dinickel silicide in Pnma, (101) slab, spin polarisation off
functional: DFT-r2SCAN
surface energy per unit area: 2.04 J m⁻²

AsBa2KO5 in I4/mcm, (101) slab
functional: DFT-r2SCAN
surface energy per unit area: 0.60 J m⁻²

AlGa2Ni2 in P-3m1, (10-10) slab, spin polarisation off
functional: DFT-PBEsol
surface energy per unit area: 1.76 J m⁻²

thortveitite-type indium germanate in C2/m, (111) slab
functional: DFT-r2SCAN
surface energy per unit area: 1.06 J m⁻²

Ge2Pd in Pa-3, (110) slab
functional: r2SCAN+rVV10
surface energy per unit area: 0.74 J m⁻²

CdF2·2H2O in I-4m2, (112) slab
functional: r2SCAN+rVV10
surface energy per unit area: 0.46 J m⁻²

Al2CaMgN6Si2 in Pc, (011) slab
functional: DFT-r2SCAN
remark: may be polar
surface energy per unit area: 2.04 J m⁻²

Ba3Br2Ca4H12 in P-6, (11-21) slab
functional: DFT-r2SCAN
remark: perhaps lowered by a distortion
surface energy per unit area: 0.42 J m⁻²

CdSb2O6 in P-31m, (0001) surface
functional: DFT-r2SCAN
remark: may be polar
surface energy per unit area: 1.74 J m⁻²

AgHg3Pd4 in P4/mmm, (100) slab
functional: DFT-r2SCAN
surface energy per unit area: 1.01 J m⁻²

Au3CaCuGaSi3Y3 in P63/mmc, (0001) slab
functional: DFT-r2SCAN
surface energy per unit area: 1.40 J m⁻²

ZnF2·H2O in Cmcm, (100) slab
functional: DFT-r2SCAN
surface energy per unit area: 0.35 J m⁻²